Computed values

At the r2SCAN+U+rVV10 level, the (001) facet of sodium nickel aluminum oxide NaNi2AlO6 in #12 (spin-paired calculation) shows a specific surface energy of 0.6 J/m2.
At the DFT-r2SCAN level, the (100) facet of zinc beryllium selenide ZnBeSe2 in #31 shows a specific surface energy of 0.4 J/m2.
According to r2SCAN+rVV10, Sr2MnGeO6 in #225 has an energy relative to the most stable decomposition products of 38 meV per atom.
At the DFT-r2SCAN level, CsHf6Si10Te2 in #115 shows a calculated density of 7.87 g/cm3, an energy relative to the most stable decomposition products of 46 meV per atom, an E_coh per atom of 5.40 eV/atom and a density of states at the Fermi energy of 0.21 per eV per atom.
At the HSE06+D3 level, the cadmium platinum tungsten selenide CdPtW3Se12 in #149 shows a total magnetic moment per atom of 0.0 μB per atom.
According to DFT-HSE06, CdZnGe2As4 in #121 has a total magnetic moment per atom of 0.0 μB per atom.
According to DFT-r2SCAN, the scandium bismuth nitride Sc3Bi2N2 in #166 has a formation energy per atom of -1.4 eV/atom.
According to DFT-PBEsol, Co16Al14SiB in #8 has an atomic volume of 11 Å³ per atom.
At the r2SCAN+rVV10 level, the (012) facet of indium gallium iodide InGaI4 in #52 shows a specific surface energy of 0.2 J/m2.
According to DFT-PBEsol, NaLiHfZr3N6 in #151 has a calculated density of 6.65 g/cm3 and an energy relative to the most stable decomposition products of 48 meV per atom.
According to r2SCAN+rVV10, Mg3Si4O10(O2) in #9 has a formation energy per atom of -2.8 eV/atom.
According to DFT-r2SCAN, Re4Os11Cu in Amm2 (no spin) has an atomic volume of 14 Å³ per atom.
According to DFT-r2SCAN, intermetallic LaPd6Ag in #123 has a bulk modulus K of 133 GPa.
According to RPBE, the (001) facet of manganese iron copper arsenide Mn4Fe3CuAs4 in #111 (slab: large) has an Ead of H using RPBE of 0.17 eV, a ΔE_ads(CO) at the RPBE level of -0.86 eV and an energy of adsorption of H minus that of CO using the Hammer–Hansen–Nørskov revised PBE (RPBE) functional of 1.04 eV.
At the DFT-r2SCAN level, the (10-1) facet of cadmium tantalum oxide Cd4Ta2O9 in #14 shows a specific surface energy of 1.1 J/m2.
At the DFT-r2SCAN level, Ti2FeSi2 in C2/m shows a bulk modulus K of 149 GPa.
According to DFT-r2SCAN, the (110) surface of Ba2MgO3 in Immm has a specific surface energy of 0.3 J/m2.
At the DFT-HSE06 level, Ca3SiO in #194 shows a formation energy per atom of -1.4 eV/atom.
According to DFT-r2SCAN, the (10-10) facet of intermetallic WRu3 in #194 has a WF of 4.8 eV.
According to BEEF-vdW, on RPBE's structures, the (0001) facet of Li5B6C6 in #162 (slab: large) has a ΔE_ads of H* (DFT, BEEF-vdW) of -0.01 eV, a BEEF-vdW-computed energy of adsorption for CH3 of 0.83 eV and a ΔE_H* − ΔE_CH3* (BEEF-vdW) of -0.84 eV.
According to DFT-PBEsol, intermetallic Ni2Cu7Be8Pb in #129 has a rigidity modulus of 49 GPa and a Young's modulus of 128 GPa.
At the DFT-r2SCAN level, the (001) facet of bismuth niobium telluride BiNb11Te16 in #6 shows a specific surface energy of 0.2 J/m2.
According to DFT-r2SCAN, the rubidium lanthanum palladium arsenide Rb2LaPd5As2 in #63 has a weighted surface energy of the Wulff shape of 0.24 J/m2, a relative area of the most exposed facet family in the Wulff construction of 76 %, an equilibrium crystal shape (ECS) flatness of 6.98, a degree of elongation of the equilibrium particle shape of 1.02, a sphericity (Wulff construction) of 0.53 and an E_form (5 nm NP) of -0.604 eV/atom.
According to DFT-r2SCAN, SrIrO4 in C2/c has a calculated density of 6.32 g/cm3, an energy relative to the most stable decomposition products of 22 meV per atom and an E_coh per atom of 5.00 eV/atom.
According to r2SCAN+rVV10, Hg2In8SnSe3S13 in #8 has a total magnetic moment per atom of 0.0 μB per atom.
At the DFT-PBEsol level, the zirconium telluride Zr2Te in #129 shows an atomic volume of 23 Å³ per atom.
At the the study of adsorption in HSE06+D4 (starting from r2SCAN's structures) level, the (100) facet of GaTi4Se4S4 in #216 shows an O adsorption energy (HSE06+D4) of 0.46 eV, a CO adsorption energy (HSE06+D4) of -0.70 eV and a HSE06-D4 adsorption energy of O relative to that of CO of 1.16 eV.
According to DFT-r2SCAN, intermetallic Co2NiCuAl6 in #156 has a rigidity modulus of 94 GPa and a Young's modulus of 232 GPa.
At the DFT-r2SCAN level, the (103) facet of samarium rhodium silicide SmRh2Si2 in #139 shows a specific surface energy of 1.7 J/m2.
At the DFT-HSE06 level, Lu2Ti3O7S2 in Pbcm shows an atomic volume of 16 Å³ per atom.
According to r2SCAN+U, Mn3In3TiSbO12 in P213 has a lowest energy change on exchanging the positions of two dissimilar atoms of -0.09 eV.
At the DFT-r2SCAN level, the strontium tantalum oxide SrTa4O11 in #182 (spin-paired calculation) shows a formation energy per atom of -3.2 eV/atom.